According to r2SCAN+D3(BJ)+SOC, lanthanum on the strontium site in SrAgCu2Sb2 [P-3m1] (site fraction 1/4) has a density of electronic states g(E) within roughly 0.4 eV on either side of the Fermi level of 0.373 states/eV per atom.
At the r²SCAN level, Hf2NbTi2C5 [R-3m] shows a density of electronic states g(E) within roughly 0.4 eV on either side of the Fermi level of 0.205 states/eV per atom.
According to HSE, carbon on the phosphorus site (9-fold site) in TiIrP [P31m] (site fraction 1/9) has a computed HOMO-LUMO energy gap ΔE_HL of 0.000 eV.
At the rVV10 level, a free-standing 2D crystal of Hf2ZrS4Se2 [C2] (number of layers: 2) shows a reciprocal of the direction-averaged inverse hole effective mass of 0.257 m0.
According to SCAN+rVV10, Ba2MgSbO6 [Fm-3m] has a density of electronic states g(E) within roughly 0.4 eV on either side of the Fermi level of 0.652 states/eV per atom.
According to rMS-RPBEl, ordered SrMg0.5Zn0.5 (110) [P4/mmm] (film 8.2 angstroms in thickness) has an electron work function of 2.51 eV.
According to GGA-PBEsol, Pd2AgCu5 [I4/mmm] has a density of electronic states g(E) within roughly 0.4 eV on either side of the Fermi level of 0.354 states/eV per atom.
According to HSE, Nb2Ni (100) [I4/mcm] (film 6.2 angstroms in thickness) has an electron work function of 3.46 eV.
According to MS-B86bl, neutral antisite barium on the iridium sublattice in BaIr2Ga9 [P6/mmm] (24-atom supercell, referenced to the pure elements) (remark: doubtful: it includes the strain energy of another functional's geometry) has an energy of formation of 9.62 eV.
At the r²SCAN level, neutral antisite vanadium on the titanium sublattice in TiV7 [R-3m] (32-atom supercell, Ti-rich conditions) shows an energy of formation of -0.37 eV.
According to PBEsol+DMFT, NiNbO4 [I41md] has a max. long-lived d moment (PM state) of 0.896 Bohr magnetons and a maximum short-time (τ = 0) d-shell moment of 1.374 Bohr magnetons.
According to GGA-PBEsol, a (100) film of Ba3Al2GeSi (about 11 Å thick (on the ordered crystal's own axes), with Cd for the outermost Al) has a density of electronic states g(E) within roughly 0.2 eV on either side of the Fermi level of 0.738 states/eV per atom.
According to PET-OMat-S (machine-learned potential), Li substituting for Cu in SrNiCuGa [R3m] (1 in 8) has a substitutional energy of 0.09 eV.
According to r²SCAN, a neutral lanthanum-site vacancy (12-fold site) in La2Pt3Zn2 [P21/m] (28-atom supercell, referenced to the pure elements) (remark: doubtful: it includes the strain energy of another functional's geometry) has an energy of formation of 3.12 eV.
According to HSE, MgTiAu4 (110) [P4/mmm] (film 4.8 angstroms in thickness) (remark: doubtful: it includes the strain energy of another functional's geometry) has a surface energy of 1.07 J/m^2.
According to SevenNet-0 (machine-learned potential), bismuth on the copper site in CaCu2O3 [Pmmn] (site fraction 1/16) has a substitutional energy of -0.40 eV.
According to GGA-PBEsol, Sc5CoGa4 [P4/mmm] has a ΔE_f of -0.60 eV/atom.
At the BEEF-vdW level, antimony on the arsenic site (site 1 of 2) in ordered NbAs0.25P0.75 [Cm] (site fraction 1/4) (remark: doubtful: it includes the strain energy of another functional's geometry) shows a substitutional energy of 1.63 eV.
According to GGA-PBEsol, Ni3Sn-type UPt3 (0001) (film 9.9 angstroms in thickness) has a magnetization M of 0.36 μB/atom.
At the GGA-PBEsol level, neutral antisite germanium on the zinc sublattice in Li2ZnGeO4 [Pmn21] (32-atom supercell, referenced to the pure elements) shows an energy of formation of 1.95 eV.
According to HSEsol, Fr2MoOCl5 (100) [I4mm] (film 10.9 angstroms in thickness) has a magnetization M of 0.11 μB/atom.
At the SevenNet-0 (machine-learned potential) level, W2Cr (110) [I4/mmm] (film 10.8 angstroms in thickness) shows a surface energy of 3.20 J/m^2.
According to HSE, carbon on the nitrogen site (site 1 of 3) in ZrNb2N3 [P-6m2] (site fraction 1/24) has a substitutional energy of 1.36 eV.
When PbTiO3 (macedonite, P4mm) is measured, the formation enthalpy is -1198.7 kJ/mol (298.15 K). According to SCAN+rVV10, PbTiO3 [P21/m] has a ΔE_f of -2.53 eV/atom.
According to rev-vdW-DF2, Ti2Rh3 (001) [I4/mmm] (film 22.4 angstroms in thickness) has a density of electronic states g(E) within roughly 0.2 eV on either side of the Fermi level of 0.685 states/eV per atom.
At the CHGNet 0.3.0 (machine-learned potential) level, Ti3VO8 [C222] shows a volume per atom of 11.7 Å³ per atom.
According to optPBE-vdW, cadmium on the magnesium site in Mg2Y3Al [P-3m1] (site fraction 1/12) (remark: doubtful: it includes the strain energy of another functional's geometry) has a substitutional energy of -0.52 eV.
At the GGA-PBEsol level, a neutral Ge interstitial in Si3CGe2 [P3m1] (24-atom cell) (remark: doubtful: the cells may differ in a second way, such as a distortion that only some of them made, so their differences needn't come from the stated change) shows a density of electronic states g(E) within roughly 0.4 eV on either side of the Fermi level of 0.253 states/eV per atom.
At the PBEsol+DMFT level, the (001) surface of Mn3Ni2 [P4/mmm] (7.6 Å film) shows a max. long-lived d moment (PM state) of 3.562 Bohr magnetons and a maximum short-time (τ = 0) d-shell moment of 3.713 Bohr magnetons.
At the GGA-PBEsol level, SrYGa4 (100) [I-4m2] (film 4.2 angstroms in thickness) shows a density of electronic states g(E) within roughly 0.2 eV on either side of the Fermi level of 0.666 states/eV per atom.
According to r²SCAN, a neutral H interstitial in Nb2MoGa2 [P4/mbm] (30-atom cell) has a maximum change in position of a host atom of 0.061 Å.
According to PET-OMAD-S (machine-learned potential), a neutral titanium-site vacancy (site 2 of 2) in Ti3Nb3Ir2 [Pmm2] (32-atom supercell, referenced to the pure elements) has an energy of formation of 2.79 eV.